Q: What does r²SCAN+rVV10 give for the reaction HfCl4 → HfCl3* + Cl* at a full inhibitor layer of FC6H4NH2 (bound by FC6H4NH2 → C6H5NF* + ½ H2; 5.4 per nm²), less one molecule per cell, on bare Cu(111) (1.48 nm² cell) (remark: the inhibitors move aside, over an unknown barrier)?
A: The TS bond length of the reacting Hf–Cl pair is 3.40 Å and the TS bond length of the reacting Cl–Cu pair is 3.94 Å.